{"compound": "LuAgTe2", "space_group": "P3m1", "method": "r2SCAN meta-GGA", "shear modulus [GPa]": 15, "elastic modulus [GPa]": 40}
{"compound": "Zn2HfO4", "space_group": "P4122", "system": "(100) surface", "method": "r2SCAN meta-GGA", "ionisation energy [eV]": 6.18}